Calculated properties

| crystal | space group | case | functional | remark | result |
|---|---|---|---|---|---|
| cubic titanium(II) hydride | - | (111) slab, 17.9 Å film | DFT-r2SCAN | doubtful: it includes the strain energy of another functional's geometry | surface energy 1.4 J/m2 |
| trigonal Ga2NP | P3m1 | - | MACE-MPA-0 (machine-learned potential) | - | volume 16 Å³/atom |
| rhombohedral AlBN2 | R3m | (11-20) slab, 8.6 Å film | DFT-PBE | - | electron affinity 2.6 eV |
| trigonal Al2NP | P3m1 | neutral Al vacancy (VAl) (4-fold site), 36-atom cell, from the pure elements | DFT-PBE | - | formation energy 2.4 eV |